{"formula": "Nb3WPt2Al6", "sg": "R3m, No. 160", "xc": "AM05", "remark": "doubtful: it includes the strain energy of another functional's geometry", "enthalpy of mixing ΔH_mix from the R-3m end members W2PtAl3 and Nb2PtAl3 [meV per atom]": -16.09}
{"formula": "NbWPtAl3", "sg": "R3m, No. 160", "xc": "AM05", "remark": "doubtful: it includes the strain energy of another functional's geometry", "enthalpy of mixing ΔH_mix from the R-3m end members W2PtAl3 and Nb2PtAl3 [meV per atom]": -28.72}